First-principles data

[r2SCAN] LiNbCoAl (P-43m): heat of formation = -0.1 eV/atom
[optB88-vdW] AgHSe (Cc): heat of formation = 0.0 eV/atom
[LDA] ordered RuMoSi1.5Ge0.5 (P4mm): heat of formation = -0.4 eV/atom
[r2SCAN] Ni2P (I4/mcm): heat of formation = -0.3 eV/atom [lab value: Ni2P (P-62m): formation enthalpy -44 kcal/mol (298 K)]
[r2SCAN-L] WMo2Ni (R-3m) (remark: doubtful: it includes the strain energy of another functional's geometry): heat of formation = 0.3 eV/atom
[r2SCAN] TaV3Pt4 (Pmm2): heat of formation = -0.5 eV/atom
[PBEsol] Re3Pt12Ni (P4/mmm): heat of formation = 0.0 eV/atom
[rVV10] PbCdTe2 (R3m) (remark: doubtful: it includes the strain energy of another functional's geometry): heat of formation = -0.2 eV/atom
[PBEsol] CuPdAu7 (P-31c): heat of formation = 0.0 eV/atom
[r2SCAN] ordered Sn0.5Si0.25Ge0.25O2 (Pmma): heat of formation = -2.0 eV/atom
[LAK] BaNa6P (R-3m) (remark: doubtful: it includes the strain energy of another functional's geometry): heat of formation = -0.1 eV/atom
[HSE06] Pb3Hg2Zn3S8 (P3m1): heat of formation = -0.5 eV/atom